First-principles data

MnV2F6 in No. 12, temperature: 300 by Boltzmann equation in the hybrid HSE06 -> mode-averaged relative phonon linewidth ⟨Γ/ω⟩ (HSE06 + BTE, 300 K) 1.81 %, wave-like tunneling fraction of κL at 300 K from the Boltzmann transport equation with HSE06 3.43 %